{"compound": "Cd3N2 (cadmium nitride)", "space_group": "P6_3/mmc", "method": "r²SCAN+D3(BJ)", "volume per atom [Å^3/atom]": 16.1}
{"compound": "Ba2SrSi6", "space_group": "R-3", "method": "WC", "remark": "doubtful: it includes the strain energy of another functional's geometry", "E_mix (ref. BaSi2 and SrSi2, both P-3m1) [meV per atom]": 4.788}
{"compound": "Ru3Rh", "space_group": "Pm-3m", "method": "rSCAN", "remark": "doubtful: it includes the strain energy of another functional's geometry", "mixing energy relative to Rh and Ru in the Fm-3m structure [meV per atom]": -10.92}
{"compound": "ordered CuIn0.5Ga0.5W2O8", "space_group": "C2", "method": "DFT-r2SCAN", "hole effective mass m_h* harmonically averaged over directions [m0]": 2.302, "maximum zone-centre phonon frequency ω_max of the modelled cell [cm-1]": 874.8, "E_mix (ref. CuInW2O8 and CuGaW2O8, both C2/c) [meV per atom]": 7.484}
{"compound": "In2GaAlP3As", "space_group": "Cm", "system": "on the lattice of In2GaAlP3Sb", "method": "PBE0", "calculated min. direct gap [eV]": 2.001}
{"compound": "SrSbO3", "space_group": "R-3", "method": "BEEF-vdW", "volume per atom [Å^3/atom]": 14.9}
{"compound": "ZnIn4P4Se", "space_group": "R3m", "method": "MACE-MPA-0 (machine-learned potential)", "volume per atom [Å^3/atom]": 26.2}
{"compound": "MoRu2Cu", "space_group": "I4/mmm", "method": "DFT-PBEsol", "remark": "without LO-TO splitting", "top zone-centre optical mode [cm-1]": 228}
{"compound": "RbMg4PAs2", "space_group": "P4/mmm", "method": "PET-MAD-S 1.6+D3(BJ) (machine-learned potential)", "remark": "without LO-TO splitting", "top zone-centre optical mode [cm-1]": 329}
{"compound": "Na3VH6", "space_group": "R-3", "system": "using the Na3CrH6 cell parameters", "method": "DFT-r2SCAN", "average nearest-neighbor distance ⟨d_NN⟩ [Å]": 1.910, "⟨d⟩ from the V site to its 6 NNs [Å]": 1.768}
{"compound": "LiLuTe2", "space_group": "R-3m", "method": "LDA (VWN)", "calculated min. direct gap [eV]": 2.191}
{"compound": "Y3Fe2Cd", "space_group": "P4/mmm", "method": "DFT-HSE06", "remark": "doubtful; without LO-TO splitting", "top zone-centre optical mode [cm-1]": 177}
{"compound": "HfMo2O8 (hafnium molybdate)", "space_group": "P-3m1", "system": "-3.6% biaxial strain parallel to (0001)", "method": "r²SCAN+D3(BJ)", "remark": "without LO-TO splitting", "top zone-centre optical mode [cm-1]": 1064}
{"compound": "ordered RaSr0.5Ca0.5Br4", "space_group": "C2/m", "system": "uniaxial ε_[010] = +3%, ε_⊥ = 0", "method": "DFT-r2SCAN", "average nearest-neighbor distance ⟨d_NN⟩ [Å]": 3.182, "minimum first-shell distance around Sr [Å]": 3.139, "longest Sr–X distance (X = first-shell neighbor) [Å]": 3.347}
{"compound": "CuPbAsO4", "space_group": "P-1", "system": "-0.75% biaxial strain parallel to (001)", "method": "DFT-r2SCAN", "longest As–X distance (X = first-shell neighbor) [Å]": 1.710, "strain along the (001) plane normal [%]": 0.627}
{"compound": "RuRh5", "space_group": "Cmmm", "method": "DFT-r2SCAN", "formation energy [eV/atom]": 0.01}
{"compound": "Mg4BeCdTe6", "space_group": "Cm", "method": "GW (G0W0@PBEsol)", "calculated band gap [eV]": 3.21}
{"compound": "B19 MoIr", "space_group": "Pmma", "method": "DFT-HSE06", "near-Fermi-level density of states (DOS, window half-width ≈ 0.2 eV) [states/eV per atom]": 0.546, "mean Fermi speed [10⁵ m/s]": 6.388}
{"compound": "CaV2O6", "space_group": "C2/m", "system": "+0.5% uniaxial strain along [001]", "method": "DFT-HSE06", "calculated band gap [eV]": 4.51}
{"compound": "InGa4N4Sb", "space_group": "R3m", "method": "vdW-DF3-opt2", "remark": "doubtful: it includes the strain energy of another functional's geometry", "formation energy [eV/atom]": -0.37}
{"compound": "K3ScCl6", "space_group": "R-3", "system": "uniaxial strain ε = +1.6% along [0001]", "method": "HSE12", "min. optical phonon freq. at Γ (imag. as negative) [cm-1]": 53.91}
{"compound": "AgAuAl2S4", "space_group": "I-4", "method": "DFT (LDA)", "CBM effective mass [m0]": 0.18}
{"compound": "Ti4GaC2Se", "space_group": "P-6m2", "method": "DFT (LDA)", "volume per atom [Å^3/atom]": 13.0}
{"compound": "ordered Rb0.5Cs0.5ScSe2", "space_group": "P-6m2", "method": "evGW@r²SCAN", "calculated min. direct gap [eV]": 4.176}